| Formula | Space group | Case | Method | Remark | Result |
|---|---|---|---|---|---|
| MnP-type palladium monogermanide | Pnma | silicon replacing germanium, 12.5% Si substitution | r²SCAN | - | density of states within about 0.4 eV of the Fermi level 0.269 states/eV per atom |
| HfZrNb2O8 | P422 | - | LDA | - | density of states within about 0.4 eV of the Fermi level 0.562 states/eV per atom |
| Ru3Re | P6_3/mmc | molybdenum replacing rhenium, substituted fraction x = 1/6 | PBE | - | density of states within about 0.4 eV of the Fermi level 0.747 states/eV per atom |
| HfWN2 | Pmm2 | C substituting for N (next to 4 Hf and 2 W), 1 in 16 | optB88-vdW | doubtful | density of states within about 0.4 eV of the Fermi level 0.134 states/eV per atom |
| BaSrSi4 | P2/m | La substituting for Ba, 1 in 4 | r²SCAN | - | density of states within about 0.4 eV of the Fermi level 0.296 states/eV per atom |
| tetragonal titanium(II) hydride | - | oxygen replacing hydrogen, 6.25% O substitution | PBEsol | - | density of states within about 0.4 eV of the Fermi level 0.428 states/eV per atom |
| TiGeSi | F222 | As substituting for Si, 1 in 12 | r²SCAN | - | density of states within about 0.4 eV of the Fermi level 0.335 states/eV per atom |
| Ti2Ni | Fm-3m | neutral nickel vacancy, 24-site supercell | PBE | - | density of states within about 0.4 eV of the Fermi level 1.604 states/eV per atom |
| Pt4SSe7 | Pm | iron replacing platinum (site 3 of 3), substituted fraction x = 1/8 | rev-vdW-DF2 | - | density of states within about 0.4 eV of the Fermi level 0.368 states/eV per atom |
| NbSiC2 | P3m1 | zirconium replacing niobium (site 2 of 3), substituted fraction x = 1/9 | r²SCAN | - | density of states within about 0.4 eV of the Fermi level 0.317 states/eV per atom |
| Si5CGe4 | I-4m2 | Ga substituting for Si (site 3 of 3), 10% Ga | PBE | doubtful | density of states within about 0.4 eV of the Fermi level 0.148 states/eV per atom |
| A15 AuNb3 | - | lithium replacing gold, substituted fraction x = 1/8 | LDA | - | density of states within about 0.4 eV of the Fermi level 1.133 states/eV per atom |
| NbTaN2 | Pmm2 | carbon replacing nitrogen (next to 4 Nb and 2 Ta), 25% C substitution | PBE | - | density of states within about 0.4 eV of the Fermi level 0.330 states/eV per atom |
| W2NbTaSe8 | Pmm2 | arsenic replacing selenium (site 3 of 4), substituted fraction x = 1/16 | PBE+D3(BJ) | - | density of states within about 0.4 eV of the Fermi level 0.418 states/eV per atom |
| Cr3Ge | Pm-3n | neutral germanium vacancy, 32-site supercell | PBEsol | - | density of states within about 0.4 eV of the Fermi level 0.722 states/eV per atom |
| C14 Laves phase TiFe2 | P63/mmc | Mn substituting for Ti, 25% Mn | rSCAN | doubtful | density of states within about 0.4 eV of the Fermi level 0.523 states/eV per atom; spin polarisation near the Fermi level 0.55 %; net spin moment of the cell 17.85 μB; largest spin moment on one atom 3.466 μB |